At the PET-OMAD-S (machine-learned potential) level, IrSi (space group F-43m) shows a formation energy of -0.1 eV atom⁻¹. In the lab, IrSi (Pnma) shows a formation enthalpy of -134 kJ/mol, or -0.694 eV/atom (298 K).